Cs2HgPtBr6 (I4/mmm)
functional: r2SCAN+rVV10
mass density: 5.63 g cm⁻³
energy relative to the most stable decomposition products: 31 meV per atom
atomization energy per atom: 2.85 eV atom⁻¹